First-principles data

| crystal | system | method | remark | Fermi level above the amorphous InGaZnO<sub>4</sub> VBM at which charge states 0 and -1 have equal formation energy [eV] | thermodynamic transition level (0/-1), energy below the conduction band minimum of amorphous InGaZnO<sub>4</sub> [eV] | Fermi level above the amorphous Al<sub>2</sub>O<sub>3</sub> VBM at which charge states 0 and -1 have equal formation energy [eV] | thermodynamic transition level (0/-1), energy below the conduction band minimum of amorphous Al<sub>2</sub>O<sub>3</sub> [eV] |
|---|---|---|---|---|---|---|---|
| zinc on the aluminum site near the interface of a-Al<sub>2</sub>O<sub>3</sub> on a-InGaZnO<sub>4</sub> | 5.0 Å into the amorphous Al2O3 from interface 1, at a site bonded to 5 O | HSE06 | one site in one model; not converged with the cell's size; this method missed its lab check | 1.72 | 0.91 | 1.50 | 3.93 |